At the DFT (r2SCAN) level, polar orthorhombic (Pca21) ZrO2 with Be on 3.12% of the cation sites and compensating vacancies on 1.56% of the O sites ((111) film at 0% biaxial strain, one quasi-random Zr31BeO63 cell, single domain, axis 1 the long one and 3 along the polarization as counted from fluorite) (remark: not checked against measurements) shows an elastic constant C44 of 80 GPa, an elastic constant C55 of 68 GPa and an elastic constant C66 of 108 GPa.
According to DFT-LDA, Sc-substituted polar orthorhombic HfO2 with Sc on 12.5% of cation sites and 3.12% of the O sites vacant to compensate it ((111) film at 0% biaxial strain, one quasi-random Hf28Sc4O62 cell, single domain, axis 1 the long one and 3 along the polarization as counted from fluorite) (remark: not checked against measurements) has an elastic constant C44 of 78 GPa, an elastic constant C55 of 77 GPa and an elastic constant C66 of 115 GPa.
According to DFT-LDA, polar orthorhombic (Pca21) Hf0.5Zr0.5O2 with Y on 12.5% of the cation sites, Ti on 6.25% of the cation sites and compensating vacancies on 3.12% of the O sites (stress-free, one quasi-random Hf13Zr13Y4Ti2O62 cell, single domain, axis 1 the long one and 3 along the polarization as counted from fluorite) (remark: not checked against measurements; the polar phase is strongly distorted) has an elastic constant C44 of 72 GPa, an elastic constant C55 of 66 GPa and an elastic constant C66 of 82 GPa.
At the hybrid DFT (HSE06) level, Sn-doped polar orthorhombic (Pca2_1) ZrO2 with Sn on 3.12% of the cation sites and uncompensated vacancies on 1.56% of the O sites (stress-free, one quasi-random Zr31SnO63 cell, single domain, axis 1 the long one and 3 along the polarization as counted from fluorite) (remark: not checked against measurements) shows an elastic constant C44 of 84 GPa, an elastic constant C55 of 75 GPa and an elastic constant C66 of 111 GPa.
According to r²SCAN+rVV10, polar orthorhombic (Pca21) HfO2 with Mg on 6.25% of the cation sites and compensating vacancies on 3.12% of the O sites (stress-free, one quasi-random Hf30Mg2O62 cell, single domain, axis 1 the long one and 3 along the polarization as counted from fluorite) (remark: not checked against measurements) has an elastic constant C44 of 82 GPa, an elastic constant C55 of 84 GPa and an elastic constant C66 of 113 GPa.
According to r²SCAN+rVV10, Sr-substituted polar orthorhombic HfO2 with Sr on 3.12% of cation sites and 1.56% of the O sites vacant to compensate it ((001) film at -3% biaxial strain, one quasi-random Hf31SrO63 cell, single domain, axis 1 the long one and 3 along the polarization as counted from fluorite) (remark: not checked against measurements) has an elastic constant C44 of 101 GPa, an elastic constant C55 of 106 GPa and an elastic constant C66 of 150 GPa.
According to r²SCAN+rVV10, Pca2₁ HfO2 with 12.5% Ti on the cation sites ((001) film at -2% biaxial strain, one quasi-random Hf28Ti4O64 cell, single domain, axis 1 the long one and 3 along the polarization as counted from fluorite) (remark: not checked against measurements) has an elastic constant C44 of 98 GPa, an elastic constant C55 of 106 GPa and an elastic constant C66 of 157 GPa.
According to r²SCAN+rVV10, In-substituted polar orthorhombic ZrO2 with In on 6.25% of cation sites and 1.56% of the O sites vacant to compensate it ((111) film at -2% biaxial strain, one quasi-random Zr30In2O63 cell, single domain, axis 1 the long one and 3 along the polarization as counted from fluorite) (remark: not checked against measurements) has an elastic constant C44 of 83 GPa, an elastic constant C55 of 86 GPa and an elastic constant C66 of 117 GPa.
At the r²SCAN+rVV10 level, Ga-substituted polar orthorhombic ZrO2 with Ga on 6.25% of cation sites and 1.56% of the O sites vacant to compensate it ((001) film at +3% biaxial strain, one quasi-random Zr30Ga2O63 cell, single domain, axis 1 the long one and 3 along the polarization as counted from fluorite) (remark: not checked against measurements; the polar phase is strongly distorted) shows an elastic constant C44 of 67 GPa, an elastic constant C55 of 20 GPa and an elastic constant C66 of 61 GPa.
According to DFT (PBEsol), Al-substituted polar orthorhombic HfO2 with Al on 6.25% of cation sites and 1.56% of the O sites vacant to compensate it ((001) film at +1% biaxial strain, one quasi-random Hf30Al2O63 cell, single domain, axis 1 the long one and 3 along the polarization as counted from fluorite) (remark: not checked against measurements) has an elastic constant C44 of 72 GPa, an elastic constant C55 of 55 GPa and an elastic constant C66 of 93 GPa.
According to hybrid DFT (HSE06), orthorhombic Pca2_1 Hf0.5Zr0.5O2 with Y and Sc on 3.12% and 3.12% of the cation sites and compensating V_O on 1.56% of the O sites (stress-free, one quasi-random Hf15Zr15YScO63 cell, single domain, axis 1 the long one and 3 along the polarization as counted from fluorite) (remark: not checked against measurements) has an elastic constant C44 of 88 GPa, an elastic constant C55 of 79 GPa and an elastic constant C66 of 116 GPa.
At the DFT (PBEsol) level, Pca2₁ ZrO2 with 3.12% C on the cation sites (stress-free, one quasi-random Zr31CO64 cell, single domain, axis 1 the long one and 3 along the polarization as counted from fluorite) (remark: not checked against measurements) shows an elastic constant C44 of 75 GPa, an elastic constant C55 of 77 GPa and an elastic constant C66 of 108 GPa.
According to r²SCAN+rVV10, Pca2₁ Hf0.5Zr0.5O2 with 6.25% Ge on the cation sites ((111) film at -2% biaxial strain, one quasi-random Hf15Zr15Ge2O64 cell, single domain, axis 1 the long one and 3 along the polarization as counted from fluorite) (remark: not checked against measurements) has an elastic constant C44 of 85 GPa, an elastic constant C55 of 71 GPa and an elastic constant C66 of 119 GPa.
According to hybrid DFT (HSE06), Nd-substituted polar orthorhombic Hf0.5Zr0.5O2 with Nd on 12.5% of cation sites and 3.12% of the O sites vacant to compensate it (stress-free, one quasi-random Hf14Zr14Nd4O62 cell, single domain, axis 1 the long one and 3 along the polarization as counted from fluorite) (remark: not checked against measurements) has an elastic constant C44 of 76 GPa, an elastic constant C55 of 55 GPa and an elastic constant C66 of 94 GPa.
At the DFT (r2SCAN) level, Hf0.5Zr0.5O2 (Pca2₁) ((011) film at +3% biaxial strain, one quasi-random Hf16Zr16O64 cell, single domain, axis 1 the long one and 3 along the polarization as counted from fluorite) (remark: not checked against measurements) shows an elastic constant C44 of 83 GPa, an elastic constant C55 of 40 GPa and an elastic constant C66 of 97 GPa.
According to DFT (PBEsol), polar orthorhombic (Pca21) ZrO2 with Cd on 3.12% of the cation sites and compensating vacancies on 1.56% of the O sites (stress-free, one quasi-random Zr31CdO63 cell, single domain, axis 1 the long one and 3 along the polarization as counted from fluorite) (remark: not checked against measurements) has an elastic constant C44 of 76 GPa, an elastic constant C55 of 77 GPa and an elastic constant C66 of 109 GPa.
At the r²SCAN+rVV10 level, Sc-substituted polar orthorhombic HfO2 with Sc on 18.8% of cation sites and 4.69% of the O sites vacant to compensate it (stress-free, one quasi-random Hf26Sc6O61 cell, single domain, axis 1 the long one and 3 along the polarization as counted from fluorite) (remark: not checked against measurements; the polar phase is strongly distorted; a more distorted form of the stress-free polar phase is lower) shows an elastic constant C44 of 70 GPa, an elastic constant C55 of 51 GPa and an elastic constant C66 of 89 GPa.
At the DFT (PBEsol) level, Pca2₁ ZrO2 with 3.12% Ge on the cation sites (stress-free, one quasi-random Zr31GeO64 cell, single domain, axis 1 the long one and 3 along the polarization as counted from fluorite) (remark: not checked against measurements) shows an elastic constant C44 of 78 GPa, an elastic constant C55 of 76 GPa and an elastic constant C66 of 112 GPa.
At the DFT (PBEsol) level, Sr-substituted polar orthorhombic Hf0.5Zr0.5O2 with Sr on 6.25% of cation sites and 3.12% of the O sites vacant to compensate it ((111) film at -2% biaxial strain, one quasi-random Hf15Zr15Sr2O62 cell, single domain, axis 1 the long one and 3 along the polarization as counted from fluorite) (remark: not checked against measurements) shows an elastic constant C44 of 75 GPa, an elastic constant C55 of 71 GPa and an elastic constant C66 of 91 GPa.
At the r²SCAN+rVV10 level, polar orthorhombic (Pca21) ZrO2 ((011) film at +2% biaxial strain, single domain, axis 1 the long one and 3 along the polarization as counted from fluorite) (remark: not checked against measurements) shows an elastic constant C44 of 84 GPa, an elastic constant C55 of 71 GPa and an elastic constant C66 of 111 GPa.
At the r²SCAN+rVV10 level, Y-substituted polar orthorhombic ZrO2 with Y on 6.25% of cation sites and 1.56% of the O sites vacant to compensate it ((001) film at 0% biaxial strain, one quasi-random Zr30Y2O63 cell, single domain, axis 1 the long one and 3 along the polarization as counted from fluorite) (remark: not checked against measurements) shows an elastic constant C44 of 82 GPa, an elastic constant C55 of 77 GPa and an elastic constant C66 of 111 GPa.
At the r²SCAN+rVV10 level, Pca2₁ Hf0.5Zr0.5O2 with 3.12% Ta on cation sites and 1.56% N on anion sites (stress-free, one quasi-random Zr16Hf15TaO63N cell, single domain, axis 1 the long one and 3 along the polarization as counted from fluorite) (remark: not checked against measurements) shows an elastic constant C44 of 93 GPa, an elastic constant C55 of 94 GPa and an elastic constant C66 of 133 GPa.
At the r²SCAN+rVV10 level, Mg-substituted polar orthorhombic HfO2 with Mg on 3.12% of cation sites and 1.56% of the O sites vacant to compensate it (stress-free, one quasi-random Hf31MgO63 cell, single domain, axis 1 the long one and 3 along the polarization as counted from fluorite) (remark: not checked against measurements) shows an elastic constant C44 of 92 GPa, an elastic constant C55 of 90 GPa and an elastic constant C66 of 130 GPa.
At the DFT-LDA level, polar orthorhombic (Pca21) ZrO2 with Ce on 12.5% of the cation sites, with the dopants filling adjacent cation planes in turn, normal to the polar phase's b axis (stress-free, Zr28Ce4O64 cell, single domain, axis 1 the long one and 3 along the polarization as counted from fluorite) (remark: not checked against measurements) shows an elastic constant C44 of 78 GPa, an elastic constant C55 of 81 GPa and an elastic constant C66 of 111 GPa.
At the r²SCAN+rVV10 level, Y-substituted polar orthorhombic Hf0.5Zr0.5O2 with Y on 12.5% of cation sites and 3.12% of the O sites vacant to compensate it ((001) film at 0% biaxial strain, one quasi-random Hf14Zr14Y4O62 cell, single domain, axis 1 the long one and 3 along the polarization as counted from fluorite) (remark: not checked against measurements) shows an elastic constant C44 of 76 GPa, an elastic constant C55 of 64 GPa and an elastic constant C66 of 101 GPa.
According to r²SCAN+rVV10, orthorhombic Pca2_1 Hf0.5Zr0.5O2 with La and Ga on 3.12% and 3.12% of the cation sites and compensating V_O on 1.56% of the O sites (stress-free, one quasi-random Hf15Zr15LaGaO63 cell, single domain, axis 1 the long one and 3 along the polarization as counted from fluorite) (remark: not checked against measurements) has an elastic constant C44 of 90 GPa, an elastic constant C55 of 87 GPa and an elastic constant C66 of 119 GPa.
According to DFT (PBEsol), Ca-substituted polar orthorhombic Hf0.5Zr0.5O2 with Ca on 6.25% of cation sites and 3.12% of the O sites vacant to compensate it ((111) film at -2% biaxial strain, one quasi-random Hf15Zr15Ca2O62 cell, single domain, axis 1 the long one and 3 along the polarization as counted from fluorite) (remark: not checked against measurements) has an elastic constant C44 of 81 GPa, an elastic constant C55 of 73 GPa and an elastic constant C66 of 105 GPa.
According to hybrid DFT (HSE06), polar Pca2₁ ZrO2 with cation-site fractions of 3.12% La and 3.12% Ta (stress-free, one quasi-random Zr30LaTaO64 cell, single domain, axis 1 the long one and 3 along the polarization as counted from fluorite) (remark: not checked against measurements) has an elastic constant C44 of 87 GPa, an elastic constant C55 of 77 GPa and an elastic constant C66 of 116 GPa.
According to DFT (PBEsol), Al-substituted polar orthorhombic Hf0.5Zr0.5O2 with Al on 6.25% of cation sites and 1.56% of the O sites vacant to compensate it ((001) film at -3% biaxial strain, one quasi-random Hf15Zr15Al2O63 cell, single domain, axis 1 the long one and 3 along the polarization as counted from fluorite) (remark: not checked against measurements) has an elastic constant C44 of 74 GPa, an elastic constant C55 of 80 GPa and an elastic constant C66 of 127 GPa.
At the r²SCAN+rVV10 level, Pca2₁ ZrO2 with 6.25% Ce on the cation sites ((001) film at +1% biaxial strain, one quasi-random Zr30Ce2O64 cell, single domain, axis 1 the long one and 3 along the polarization as counted from fluorite) (remark: not checked against measurements) shows an elastic constant C44 of 83 GPa, an elastic constant C55 of 76 GPa and an elastic constant C66 of 108 GPa.
At the r²SCAN+rVV10 level, polar Pca2₁ HfO2 with cation-site fractions of 3.12% Sc and 3.12% Ta (stress-free, one quasi-random Hf30ScTaO64 cell, single domain, axis 1 the long one and 3 along the polarization as counted from fluorite) (remark: not checked against measurements) shows an elastic constant C44 of 98 GPa, an elastic constant C55 of 99 GPa and an elastic constant C66 of 141 GPa.
According to DFT (r2SCAN), Cd-substituted polar orthorhombic HfO2 with Cd on 9.38% of cation sites and 4.69% of the O sites vacant to compensate it (stress-free, one quasi-random Hf29Cd3O61 cell, single domain, axis 1 the long one and 3 along the polarization as counted from fluorite) (remark: not checked against measurements) has an elastic constant C44 of 74 GPa, an elastic constant C55 of 54 GPa and an elastic constant C66 of 98 GPa.